First-principles data

[DFT (r2SCAN)] orthorhombic IrMnNi4 (No. 65): mean atoms-in-molecules (AIM) basin volume for Mn = 9.4 Å³, mean atoms-in-molecules (AIM) basin volume for Ni = 10.8 Å³, mean atoms-in-molecules (AIM) basin volume for Ir = 17.1 Å³
[DFT (r2SCAN)] tetragonal Ca2GaGe3Pd4 (No. 115): mean atoms-in-molecules (AIM) basin volume for Ca = 13.9 Å³, mean atoms-in-molecules (AIM) basin volume for Pd = 21.6 Å³, mean atoms-in-molecules (AIM) basin volume for Ga = 16.3 Å³, mean atoms-in-molecules (AIM) basin volume for Ge = 18.8 Å³
[r2SCAN+U] CrUMoO6 (P-31c): mean atoms-in-molecules (AIM) basin volume for Cr = 7.7 Å³, mean atoms-in-molecules (AIM) basin volume for U = 14.2 Å³, mean atoms-in-molecules (AIM) basin volume for Mo = 12.7 Å³, mean atoms-in-molecules (AIM) basin volume for O = 12.2 Å³
[DFT (r2SCAN)] NiAuSn4 (P21/c): mean atoms-in-molecules (AIM) basin volume for Ni = 15.7 Å³, mean atoms-in-molecules (AIM) basin volume for Au = 27.1 Å³, mean atoms-in-molecules (AIM) basin volume for Sn = 24.2 Å³
[DFT (r2SCAN)] orthorhombic Al5Pd6Ti (No. 71): mean atoms-in-molecules (AIM) basin volume for Ti = 9.4 Å³, mean atoms-in-molecules (AIM) basin volume for Pd = 21.5 Å³, mean atoms-in-molecules (AIM) basin volume for Al = 7.1 Å³
[DFT (r2SCAN)] monoclinic Ge4Hf3Zr2 (No. 14): mean atoms-in-molecules (AIM) basin volume for Hf = 15.1 Å³, mean atoms-in-molecules (AIM) basin volume for Zr = 16.3 Å³, mean atoms-in-molecules (AIM) basin volume for Ge = 22.9 Å³
[DFT (r2SCAN)] tetragonal Bi2Hf2Ni4Sb2Zr (No. 121): mean atoms-in-molecules (AIM) basin volume for Hf = 15.0 Å³, mean atoms-in-molecules (AIM) basin volume for Zr = 14.8 Å³, mean atoms-in-molecules (AIM) basin volume for Ni = 16.6 Å³, mean atoms-in-molecules (AIM) basin volume for Bi = 28.0 Å³, mean atoms-in-molecules (AIM) basin volume for Sb = 29.2 Å³
[r2SCAN+rVV10] C10H14Cl4 (P21): mean atoms-in-molecules (AIM) basin volume for C = 8.4 Å³, mean atoms-in-molecules (AIM) basin volume for H = 6.3 Å³, mean atoms-in-molecules (AIM) basin volume for Cl = 29.4 Å³
[DFT (r2SCAN)] rhombohedral O6Rb3Ru2 (No. 146): mean atoms-in-molecules (AIM) basin volume for Rb = 25.8 Å³, mean atoms-in-molecules (AIM) basin volume for Ru = 10.8 Å³, mean atoms-in-molecules (AIM) basin volume for O = 15.2 Å³
[DFT (r2SCAN)] Zr3N2 (R-3c): mean atoms-in-molecules (AIM) basin volume for Zr = 15.9 Å³, mean atoms-in-molecules (AIM) basin volume for N = 12.3 Å³
[DFT (r2SCAN)] monoclinic P2S3Sc6Si (No. 12): mean atoms-in-molecules (AIM) basin volume for Sc = 10.8 Å³, mean atoms-in-molecules (AIM) basin volume for Si = 28.1 Å³, mean atoms-in-molecules (AIM) basin volume for P = 26.8 Å³, mean atoms-in-molecules (AIM) basin volume for S = 25.7 Å³
[r2SCAN+rVV10] monoclinic Na3NpSn2Te6 (No. 12): mean atoms-in-molecules (AIM) basin volume for Na = 10.2 Å³, mean atoms-in-molecules (AIM) basin volume for Np = 22.4 Å³, mean atoms-in-molecules (AIM) basin volume for Sn = 24.2 Å³, mean atoms-in-molecules (AIM) basin volume for Te = 46.0 Å³
[r2SCAN+rVV10] Bi2In4S9 (P21/m): mean atoms-in-molecules (AIM) basin volume for Bi = 23.1 Å³, mean atoms-in-molecules (AIM) basin volume for In = 15.9 Å³, mean atoms-in-molecules (AIM) basin volume for S = 26.9 Å³
[DFT (r2SCAN)] Hf2TiRu3 (P4/mmm): mean atoms-in-molecules (AIM) basin volume for Hf = 12.6 Å³, mean atoms-in-molecules (AIM) basin volume for Ti = 9.5 Å³, mean atoms-in-molecules (AIM) basin volume for Ru = 20.5 Å³
[DFT (r2SCAN)] rhombohedral Ag2BiSe4Sn (No. 160): mean atoms-in-molecules (AIM) basin volume for Ag = 19.3 Å³, mean atoms-in-molecules (AIM) basin volume for Bi = 24.1 Å³, mean atoms-in-molecules (AIM) basin volume for Sn = 22.8 Å³, mean atoms-in-molecules (AIM) basin volume for Se = 27.6 Å³
[r2SCAN+rVV10] orthorhombic Br4InNa (No. 19): mean atoms-in-molecules (AIM) basin volume for Na = 10.4 Å³, mean atoms-in-molecules (AIM) basin volume for In = 18.1 Å³, mean atoms-in-molecules (AIM) basin volume for Br = 39.4 Å³